First-principles data

compound & symmetry & case & method & remark & result \\
\hline
C3H9ClSi & No. 11 & sheared by +5.4% between the [001] and [010] axes & HSE06+D3 & doubtful & hole effective mass mh* harmonically averaged over directions 2.327 m_e \\
Ca3Mg & Cmcm & +1.5% uniaxial strain along [001] & PBEsol & - & electronic DOS in a window of about ±0.2 eV centered on the Fermi energy 1.291 states/eV per atom \\
Hf4AlC3 & No. 194 & under biaxial strain of -1% in the (11-20) plane & MACE-MPA-0 (machine-learned potential) & - & energy relative to the unstrained structure 3.891 meV/atom; average in-plane stress (σxx + σyy)/2 (tensile > 0) -4.295 GPa \\
RuPdSb & No. 216 & - & r2SCAN+rVV10 & - & average volume per atom 18 A^3/atom \\
MgGa2Se2S2 & C2 & - & PBEsol & - & min. optical phonon freq. at Γ (imag. as negative) 89.12 cm-1; ε∞ (isotropic average) 6.240; static refractive index n(0) averaged over directions 2.498 \\
Ba3Si2Ge2 & No. 71 & - & HSE06 & - & formation enthalpy -0.5 eV per atom \\
Pb2Hg2ZnTe5 & No. 119 & - & PBEsol & - & hole effective mass mh* harmonically averaged over directions 0.380 m_e \\
PbMg2SeTe2 & Cm & - & WC & - & theoretical bandgap 1.4 eV \\
In2B2Al3As7 & No. 160 & under biaxial strain of -1% in the (0001) plane & PET-OMat-S (machine-learned potential) & - & energy relative to the unstrained structure 1.747 meV/atom; average in-plane stress (σxx + σyy)/2 (tensile > 0) -1.286 GPa \\
Cs2FeBrF6 & No. 139 & (101)-layered antiferromagnetic order & r2SCAN & - & net magnetic moment μ 0.0 μB/atom \\
Sr4SO3 & No. 215 & - & MS-B86bl & - & formation enthalpy -2.3 eV per atom \\
CsCdSb & No. 186 & - & MACE-MPA-0 (machine-learned potential) & without LO-TO splitting & highest Γ-point phonon frequency 144 cm-1 \\